Within DFT (PBEsol), V_O^{0} (next to 1 Cd, 1 Mg and 4 Zn) in MgCdZn2O4 in Cmmm (32-atom host supercell) is found to have a calculated largest energy gap near the Fermi level of 1.088 eV and a calculated gap between the highest occupied and lowest unoccupied levels of 1.088 eV.
Within DFT (PBEsol), In_i^{0} in InAl5As6 in R3 (relative to the pure elements, supercell of 24 atoms) is found to have a formation enthalpy of 3.05 eV.
CsTaSBr4(1 0 0) surface in C2 (11.3-Å-thick slab) was studied in DFT (r2SCAN), where its IP equals 6.90 eV.
Within DFT (PBEsol), Zn_Al in Hf4AlGe7 in C2 (1 out of 4) is found to have a density of states within about 0.4 eV of the Fermi energy of 0.232 states/eV per atom.
Within DFT (LDA), a neutral Te-on-S antisite (site 3 of 3) in Ga2TeS in Cm (36-atom cell, from the pure elements) (remark: doubtful: it includes the strain energy of another functional's geometry) is found to have a formation enthalpy of 0.70 eV.
CuZnBi(1 1 0) surface in F-43m (6.6-Å-thick slab) was studied in DFT (r2SCAN), where its surface energy γ equals 0.53 J/m2.
Within PET-OMat-S (machine-learned potential), Sc5Si2Te2 in Cmce is found to have a cell volume per atom of 21.5 Å³/atom.
V7Al in R-3m was studied in HSE12s, where its density of states within about 0.4 eV of the Fermi energy equals 0.913 states/eV per atom.
Pt_Ga^{0} (4-fold site) in La2Pt4Ga3Al in P-4m2 (relative to the pure elements, supercell of 30 atoms) was studied in DFT (r2SCAN), where its formation enthalpy equals 0.53 eV.
A sheet of CeH2P2O6 in P-3m1 (3 layers) was studied in r2SCAN+D4, where its cleavage energy equals 0.25 J/m2.
Pt_Sc^{0} (15-fold site) in Sc3PtC in Imma (30-atom host supercell) was studied in r2SCAN+D3(BJ), where its density of states within about 0.4 eV of the Fermi energy equals 0.630 states/eV per atom.
Ti3VMo4Pd4 in I4mm was studied in DFT (PBEsol), where its density of states within about 0.4 eV of the Fermi energy equals 0.670 states/eV per atom, its G_VRH equals 83.45 GPa, its VRH-averaged elastic modulus E equals 220.7 GPa, its highest Γ-point phonon frequency of the simulation cell equals 280.0 cm^-1, its formation energy referenced to the P4/nmm phases of VMoPd and TiMoPd equals -1.772 meV/atom and its ν_VRH equals 0.322.
Within r2SCAN-L, Si_Ge^{0} in Si3C2Ge in Pmn2_1 (relative to the pure elements, supercell of 24 atoms) (remark: doubtful: it includes the strain energy of another functional's geometry) is found to have a formation enthalpy of -0.19 eV.
Within vdW-DF-C09, In2Ga2SeTe3 in P3m1 is found to have a calculated largest energy gap near the Fermi level of 0.225 eV and a calculated gap between the highest occupied and lowest unoccupied levels of 0.225 eV.
Within MGGAC, Ti substituting for Mo in VMo2CrN4 in P-6m2 (1 in 8) is found to have a density of states within about 0.4 eV of the Fermi energy of 0.465 states/eV per atom.
Within DFT (LDA), BaCu2P4 in I4/mmm is found to have a density of states within about 0.4 eV of the Fermi energy of 0.340 states/eV per atom.
The (010) surface of In5N2AsSb2 in Cm (6.0 Å film) was studied in hybrid DFT (HSE06), where its IP equals 5.19 eV.
CaMgCu in P31m was studied in DFT (r2SCAN), where its density of states within about 0.4 eV of the Fermi energy equals 0.574 states/eV per atom.
Within hybrid DFT (HSE06), V_Ge^{0} (next to 2 Ta and 8 Ti) in Ti4TaGe3 in I4/mcm (relative to the pure elements, supercell of 32 atoms) (remark: doubtful: it includes the strain energy of another functional's geometry) is found to have a formation enthalpy of 4.18 eV.
BaMg4Ge3 in P4/mmm was studied in hybrid DFT (HSE06), where its density of states within about 0.4 eV of the Fermi energy equals 0.112 states/eV per atom.
Within DFT (r2SCAN), V6Mo in C2/m is found to have a density of states within about 0.2 eV of the Fermi energy of 1.415 states/eV per atom.
Ca2Au2AsSb in P3m1 was studied in vdW-DF-cx, where its density of states within about 0.4 eV of the Fermi energy equals 0.099 states/eV per atom.
Pb_Ti in HfTi2N in Cmmm (1 out of 18) was studied in DFT (r2SCAN), where its density of states within about 0.4 eV of the Fermi energy equals 0.546 states/eV per atom.
Within rSCAN, MgCd2Hg2Se5 in I-4m2 (remark: doubtful: it includes the strain energy of another functional's geometry) is found to have a ΔH_f of -0.69 eV per atom.
Within DFT (LDA), the (110) surface of VTc in Pm-3m (10.6 Å film) (remark: doubtful: it includes the strain energy of another functional's geometry) is found to have a surface energy γ of 3.35 J/m2.
Within hybrid DFT (HSE06), Sb_Ge (next to 5 Ge, 2 Nb and 3 Ti) in TiNb2Ge6 in C222 (1 out of 24) is found to have a density of states within about 0.4 eV of the Fermi energy of 0.273 states/eV per atom.
Within DFT (r2SCAN), TiFeIrGa(1 1 0) surface in F-43m (8.4-Å-thick slab) (remark: doubtful) is found to have a work function Φ of 4.61 eV.
Bi_Sn in Sn2ZrF8 in C2/m (1 out of 6) was studied in BEEF-vdW, where its calculated largest energy gap near the Fermi level equals 2.271 eV and its calculated gap between the highest occupied and lowest unoccupied levels equals 1.090 eV.
Ni_Pd in SrPdPt2O6 in Cmmm (1 out of 4) was studied in DFT (r2SCAN), where its ΔE_sub equals -0.39 eV.
In3Se4 in R-3m was studied in SG4, where its density of states within about 0.4 eV of the Fermi energy equals 0.182 states/eV per atom.
Co substituting for Al (site 5 of 7) in WAl4 in P1 (1 in 24) was studied in DFT (PBEsol), where its density of states within about 0.4 eV of the Fermi energy equals 0.427 states/eV per atom.
A neutral Al-on-In antisite in In2Al5Sb7 in Imm2 (28-atom cell) was studied in DD-PBE0, where its calculated largest energy gap near the Fermi level equals 1.435 eV and its calculated gap between the highest occupied and lowest unoccupied levels equals 1.435 eV.